At the DFT (r2SCAN) level, Rh diffusion in bulk hcp Ru (remark: this method missed its lab check) shows an energy of substitutional Rh relative to the lowest-energy Rh configuration there of 0.00 eV and an energy of the Rh–vacancy complex on Ru sites above the most stable Rh configuration there of 2.76 eV.